Tl3TaS4 (space group I-43m, cubic) | r2SCAN and r2SCAN+rVV10 | ε_inf 6.38 | ε0 − ε∞ 10.5 | refraction index 2.53 | optical anisotropy Δn 0.000 | sub-bandgap reflectance 0.187 | electronic polarizability volume 34.3 Å³ per formula unit